According to PBEsol+SOC, GdTe2 (#129) (remark: doubtful) has a density of states within about 0.2 eV of the Fermi level of 0.816 states/eV per atom.

According to DFT-PBEsol, Mo6SnPb (Pm-3) (-0.75% biaxial strain in the (001) plane) has a volume of 16.3 Å³/atom.

According to r2SCAN+rVV10, Ni2CuAl4 (#166) has a density of states within about 0.2 eV of the Fermi level of 0.453 states/eV per atom.

According to r2SCANh, Zr4Au4AlGa3 (#215) (uniaxial strain ε = +2% along [001]) has a theoretical smallest direct gap of 1.122 eV and a median energy of the optical transitions of 3.144 eV.

According to r2SCAN+rVV10, YMo4Cu3O12 (#204) has a formation energy of -1.89 eV/atom.

According to DFT-PBEsol, MgScTi4Co6 (#139) has a volume of 13.1 Å³/atom.

At the PET-OMAD-S (machine-learned potential) level, MgRh4Ga3 (Cmmm) (remark: without LO-TO splitting) shows a highest zone-center phonon of 327 cm-1.

According to DFT-PBEsol, Fe3AlSn2 (#191) has a density of 7.359 g/cm³, a mean distance to the nearest neighbour of 2.569 Å, a lattice constant a of 5.076 Å, a lattice constant c of 4.369 Å and a mean distance from the Al site to its 6 nearest neighbours of 2.538 Å.

According to GAM, N (#2) (uniaxial strain ε = -1.5% along [010]) (remark: doubtful) has a hole mass (harmonic mean over directions) of 5.133 m_e.

At the DFT (r2SCAN) level, La6GeTe3S2 (#12) (uniaxial strain ε = +1.2% along [010]) shows a density of states within about 0.4 eV of the Fermi level of 0.465 states/eV per atom, an energy relative to the unstrained cell of 1.003 meV/atom and a uniaxial stress, positive in tension of 0.830 GPa.

At the rev-vdW-DF2 level, CSe2 (P63/mmc) shows a density of states within about 0.2 eV of the Fermi level of 0.622 states/eV per atom and an energy relative to the Cmce structure of 791.1 meV/atom.

At the DFT (r2SCAN) level, Hg2MgSeTe2 (P3m1) shows an elastic constant C33 of 67.57 GPa, an elastic constant C44 of 12.08 GPa, a Poisson's ratio (Hill average) of 0.344, a longitudinal speed of sound in a polycrystal of 3.073 km/s, a transverse speed of sound in a polycrystal of 1.498 km/s and an elastic Debye temperature of 157.1 K.

At the BLYP level, Cu5Rh7 (#156) shows a density of states within about 0.4 eV of the Fermi level of 1.188 states/eV per atom.

At the DFT-PBEsol level, CaSc2Te4 (#97) shows a formation energy of -1.06 eV/atom.

According to DFT (r2SCAN), WPtNi2Al4 (R3m) has a volume of 13.3 Å³/atom.

At the DFT-PBEsol level, InMn2Rh3 (#123) shows a magnetic moment of 1.37 μB/atom.